Computed values

Crystal & Space group & Theory & Calculated bandgap energy [eV] \\
\hline
WTiC & P-3m1 & r2SCAN+SOC & 0.00 \\
Ni₂Sc₂Ge & Immm & PBEsol+DMFT & 0.00 \\
HgAgNaSiTe₄ & I-4 & rSCAN & 1.00 \\
Zn₃Mg₂ & R-3m & HSE06 & 0.00 \\